Computed values

We ran SevenNet-l3i5 (machine-learned potential) on carbon dioxide (CO2) (Fd-3m, cubic) and found that its formation energy per atom is -0.03 eV atom⁻¹.
We ran optB86b-vdW on SnGeTe2 (Cm) (remark: doubtful: it includes the strain energy of another functional's geometry) and found that its formation energy per atom is -0.22 eV atom⁻¹.
We ran DFT (PBEsol) on a sheet of Cd2SSe and found that its formation energy per atom is -0.38 eV atom⁻¹.
When rutile HfO2 (P42/mnm) is calculated with DFT (PBE), the formation energy per atom is -3.46 eV atom⁻¹. As measured, HfO2 (phase not stated) has a formation enthalpy of -1140 kJ/mol (293 K).
We ran TPSS on Co2NiCu (I4/mmm) (remark: doubtful: it includes the strain energy of another functional's geometry) and found that its formation energy per atom is 0.10 eV atom⁻¹.
We ran DFT-LDA on NbGeO4 (Cmmm, orthorhombic) (remark: doubtful: it includes the strain energy of another functional's geometry) and found that its formation energy per atom is -2.47 eV atom⁻¹.
We ran r2SCAN+rVV10 on VScC2 (R-3m, rhombohedral) (remark: doubtful: it includes the strain energy of another functional's geometry) and found that its formation energy per atom is -0.63 eV atom⁻¹.
When magnesium silicon arsenide (MgSiAs2) (Pna21, orthorhombic) is calculated with WC (remark: doubtful: it includes the strain energy of another functional's geometry), the formation energy per atom is -0.29 eV atom⁻¹.
When In4ScYN6 (Cm, monoclinic) is calculated with DFT-LDA (remark: doubtful: it includes the strain energy of another functional's geometry), the formation energy per atom is -0.72 eV atom⁻¹.
We ran DFT (PBEsol) on Al2GaAsSb2 (P3m1, trigonal) and found that its formation energy per atom is -0.19 eV atom⁻¹.
When Sn2PbSi (P3m1) is calculated with DFT (PBE), the formation energy per atom is 0.23 eV atom⁻¹.
When a sheet of Bi2InSb3Se9 is calculated with revPBE (remark: doubtful: it includes the strain energy of another functional's geometry), the formation energy per atom is -0.30 eV atom⁻¹.
We ran PBE+D3 on InAgP2O6 (C2) and found that its formation energy per atom is -1.53 eV atom⁻¹.
When MnScCa2O5 (Ima2, orthorhombic) is calculated with PBE+U, the formation energy per atom is -3.05 eV atom⁻¹.
We ran MACE-MPA-0 (machine-learned potential) on Zr2LuKO6 (Pmm2, orthorhombic) and found that its formation energy per atom is -3.26 eV atom⁻¹.
When InYN2 (R-3m, rhombohedral) is calculated with PET-OMat-S (machine-learned potential), the formation energy per atom is -0.78 eV atom⁻¹.
We ran DFT (PBEsol) on TeGeO4 (Cmmm, orthorhombic) and found that its formation energy per atom is -1.24 eV atom⁻¹.
When InB3As4 (P-43m, cubic) is calculated with DFT (PBEsol), the formation energy per atom is 0.28 eV atom⁻¹.
We ran r2SCAN meta-GGA on Sn2CuAg (P-3m1, trigonal) (remark: doubtful: it includes the strain energy of another functional's geometry) and found that its formation energy per atom is 0.05 eV atom⁻¹.
When Ti2SrPbO6 (P4mm, tetragonal) is calculated with r2SCAN meta-GGA, the formation energy per atom is -3.03 eV atom⁻¹.
When NiAs3O9 (Cc, monoclinic) is calculated with PBE+U, the formation energy per atom is -1.39 eV atom⁻¹.
When Pt3Cd (Pm-3m) is calculated with DFT (PBEsol), the formation energy per atom is -0.18 eV atom⁻¹.
When Nb2SnBaO6 (P4/mmm, tetragonal) is calculated with DFT (PBEsol), the formation energy per atom is -2.51 eV atom⁻¹.
We ran DFT (PBE) on PbSi5C6 (P3m1, trigonal) and found that its formation energy per atom is 0.17 eV atom⁻¹.